{"formula": "Ga4AlAs5", "sg": "Cm", "xc": "SevenNet-0+D3(BJ) (machine-learned potential)", "shear modulus (Hill average) [GPa]": 27.74, "Young's modulus (Hill average) [GPa]": 73.04, "elastic constant C11 [GPa]": 107.7, "elastic constant C12 [GPa]": 48.29, "elastic constant C13 [GPa]": 43.35, "elastic constant C33 [GPa]": 111.7}
{"formula": "Sc3HfZr2FeTe2", "sg": "Pm", "xc": "MACE-MPA-0 (machine-learned potential)", "shear modulus (Hill average) [GPa]": 37.24, "Young's modulus (Hill average) [GPa]": 96.01, "highest zone-centre vibration of the computed cell [cm⁻¹]": 200.2, "energy of mixing from Sc3Zr3FeTe2 and Sc3Hf3FeTe2 in the Amm2 structure [meV/atom]": -11.60, "Poisson's ratio (Hill average)": 0.289, "longitudinal speed of sound in a polycrystal [km/s]": 4.259}
{"formula": "Hf3C2N", "sg": "Immm", "xc": "SevenNet-0 (machine-learned potential)", "shear modulus (Hill average) [GPa]": 136.0, "Young's modulus (Hill average) [GPa]": 345.5, "Poisson's ratio (Hill average)": 0.271, "longitudinal speed of sound in a polycrystal [km/s]": 5.781, "transverse speed of sound in a polycrystal [km/s]": 3.242, "elastic Debye temperature [K]": 465.8}
{"formula": "Sn2GeSi", "sg": "R3m", "xc": "PET-OMat-S+D3(BJ) (machine-learned potential)", "shear modulus (Hill average) [GPa]": 32.07, "Young's modulus (Hill average) [GPa]": 79.55, "elastic constant C11 [GPa]": 99.71, "elastic constant C12 [GPa]": 30.56, "elastic constant C13 [GPa]": 23.17, "elastic constant C33 [GPa]": 106.3}
{"formula": "TaFe3", "sg": "Fm-3m", "xc": "PET-OMat-S (machine-learned potential)", "shear modulus (Hill average) [GPa]": 69.67, "Young's modulus (Hill average) [GPa]": 184.7, "highest zone-centre vibration of the computed cell [cm⁻¹]": 234.9, "energy of mixing from Ta and Fe in the Im-3m structure [meV/atom]": -101.7, "Poisson's ratio (Hill average)": 0.326, "longitudinal speed of sound in a polycrystal [km/s]": 4.904}
{"formula": "MgZnSe2", "sg": "R3m", "xc": "SevenNet-l3i5+D3(BJ) (machine-learned potential)", "shear modulus (Hill average) [GPa]": 14.54, "Young's modulus (Hill average) [GPa]": 39.99, "elastic constant C11 [GPa]": 77.64, "elastic constant C12 [GPa]": 42.12, "elastic constant C13 [GPa]": 38.58, "elastic constant C33 [GPa]": 85.79}
{"formula": "In3Ga5Te2Se2S4", "sg": "P3m1", "xc": "PET-OMAD-S+D3(BJ) (machine-learned potential)", "shear modulus (Hill average) [GPa]": 20.88, "Young's modulus (Hill average) [GPa]": 53.08, "elastic constant C11 [GPa]": 81.82, "elastic constant C12 [GPa]": 28.98, "elastic constant C13 [GPa]": 18.70, "elastic constant C33 [GPa]": 58.61}
{"formula": "Hf2TaNbC4", "sg": "C2/m", "xc": "PET-OMat-S (machine-learned potential)", "shear modulus (Hill average) [GPa]": 183.7, "Young's modulus (Hill average) [GPa]": 447.1, "Poisson's ratio (Hill average)": 0.217, "longitudinal speed of sound in a polycrystal [km/s]": 6.539, "transverse speed of sound in a polycrystal [km/s]": 3.933, "elastic Debye temperature [K]": 567.8}
{"formula": "HfZr2S6", "sg": "C2/m", "xc": "PBE+D3(BJ)", "shear modulus (Hill average) [GPa]": 28.56, "Young's modulus (Hill average) [GPa]": 69.34}
{"formula": "AlGaCl6", "sg": "C2", "xc": "PET-OMat-S+D3(BJ) (machine-learned potential)", "shear modulus (Hill average) [GPa]": 11.15, "Young's modulus (Hill average) [GPa]": 28.24, "highest zone-centre vibration of the computed cell [cm⁻¹]": 388.7, "energy of mixing from AlCl3 and GaCl3 in the C2/m structure [meV/atom]": 0.898, "Poisson's ratio (Hill average)": 0.267}
{"formula": "Ta3Nb2VAsP5", "sg": "Cm", "xc": "MACE-MPA-0 (machine-learned potential)", "shear modulus (Hill average) [GPa]": 119.5, "Young's modulus (Hill average) [GPa]": 299.1, "highest zone-centre vibration of the computed cell [cm⁻¹]": 357.6, "energy of mixing from Ta3Nb3AsP5 and Ta3V3AsP5 in the Cm structure [meV/atom]": -4.397}
{"formula": "MnCoBiSb3", "sg": "Pm", "xc": "SevenNet-l3i5 (machine-learned potential)", "shear modulus (Hill average) [GPa]": 23.31, "Young's modulus (Hill average) [GPa]": 62.52, "highest zone-centre vibration of the computed cell [cm⁻¹]": 223.5}
{"formula": "PdNi2", "sg": "P-3m1", "xc": "MEAM (force field)", "shear modulus (Hill average) [GPa]": 72.11, "Young's modulus (Hill average) [GPa]": 191.7, "elastic constant C11 [GPa]": 308.5, "elastic constant C12 [GPa]": 142.2, "elastic constant C13 [GPa]": 118.2, "elastic constant C33 [GPa]": 311.1}
{"formula": "GaAlSbAs", "sg": "Pm", "xc": "PET-OMAD-S (machine-learned potential)", "shear modulus (Hill average) [GPa]": 32.55, "Young's modulus (Hill average) [GPa]": 81.75, "highest zone-centre vibration of the computed cell [cm⁻¹]": 340.4, "energy of mixing from GaAlSb2 and GaAlAs2 in the R3m structure [meV/atom]": 24.56, "Poisson's ratio (Hill average)": 0.256, "Vickers hardness (empirical estimate) [GPa]": 4.915}
{"formula": "MnCoNi6", "sg": "P4/mmm", "xc": "PET-OMat-S (machine-learned potential)", "shear modulus (Hill average) [GPa]": 91.13, "Young's modulus (Hill average) [GPa]": 234.1, "elastic constant C11 [GPa]": 253.1, "elastic constant C12 [GPa]": 144.7, "elastic constant C13 [GPa]": 145.2, "elastic constant C33 [GPa]": 251.9}
{"formula": "SrCaTi2O6", "sg": "Fm-3m", "xc": "PBE", "shear modulus (Hill average) [GPa]": 107.9, "Young's modulus (Hill average) [GPa]": 267.6}
{"formula": "RbNaO2", "sg": "Pmmn", "xc": "MACE-MPA-0 (machine-learned potential)", "shear modulus (Hill average) [GPa]": 12.97, "Young's modulus (Hill average) [GPa]": 34.27, "highest zone-centre vibration of the computed cell [cm⁻¹]": 814.9, "Poisson's ratio (Hill average)": 0.321, "longitudinal speed of sound in a polycrystal [km/s]": 3.938, "transverse speed of sound in a polycrystal [km/s]": 2.022}
{"formula": "Zr2SO3", "sg": "Pmn21", "xc": "SevenNet-l3i5 (machine-learned potential)", "shear modulus (Hill average) [GPa]": 49.39, "Young's modulus (Hill average) [GPa]": 134.4, "highest zone-centre vibration of the computed cell [cm⁻¹]": 597.8, "Poisson's ratio (Hill average)": 0.360, "longitudinal speed of sound in a polycrystal [km/s]": 6.199, "transverse speed of sound in a polycrystal [km/s]": 2.896}
{"formula": "SnSiGe2O8", "sg": "Immm", "xc": "r2SCAN", "shear modulus (Hill average) [GPa]": 130.3, "Young's modulus (Hill average) [GPa]": 331.1, "energy of mixing from SnGeO4 and SiGeO4 in the Cmmm structure [meV/atom]": 40.00}
{"formula": "Na3SbSe3S", "sg": "R3m", "xc": "PET-OMat-S (machine-learned potential)", "shear modulus (Hill average) [GPa]": 6.96, "Young's modulus (Hill average) [GPa]": 18.45, "highest zone-centre vibration of the computed cell [cm⁻¹]": 356.7, "energy of mixing from Na3SbS4 and Na3SbSe4 in the I-43m structure [meV/atom]": -2.420, "Poisson's ratio (Hill average)": 0.324, "longitudinal speed of sound in a polycrystal [km/s]": 2.726}
{"formula": "Fe2Co3Ni3", "sg": "P-4m2", "xc": "PET-OMat-S (machine-learned potential)", "shear modulus (Hill average) [GPa]": 87.08, "Young's modulus (Hill average) [GPa]": 224.1, "elastic constant C11 [GPa]": 235.8, "elastic constant C12 [GPa]": 135.7, "elastic constant C13 [GPa]": 149.4, "elastic constant C33 [GPa]": 237.7}
{"formula": "corundum-type indium sulfide", "xc": "PET-OMat-S (machine-learned potential)", "shear modulus (Hill average) [GPa]": 21.90, "Young's modulus (Hill average) [GPa]": 59.50, "elastic constant C11 [GPa]": 111.6, "elastic constant C12 [GPa]": 63.30, "elastic constant C13 [GPa]": 45.64, "elastic constant C33 [GPa]": 101.2}
{"formula": "VMn7CN", "sg": "P4/mmm", "xc": "MACE-MPA-0 (machine-learned potential)", "shear modulus (Hill average) [GPa]": 83.28, "Young's modulus (Hill average) [GPa]": 207.1, "elastic constant C11 [GPa]": 238.0, "elastic constant C12 [GPa]": 99.86, "elastic constant C13 [GPa]": 61.66, "elastic constant C33 [GPa]": 288.9}
{"formula": "Al7InP4As2Sb2", "sg": "Cm", "xc": "PET-OMAD-S (machine-learned potential)", "shear modulus (Hill average) [GPa]": 33.12, "Young's modulus (Hill average) [GPa]": 85.13, "highest zone-centre vibration of the computed cell [cm⁻¹]": 411.6, "energy of mixing from In4P2AsSb and Al4P2AsSb in the Pm structure [meV/atom]": 5.629, "Poisson's ratio (Hill average)": 0.285, "Vickers hardness (empirical estimate) [GPa]": 5.002}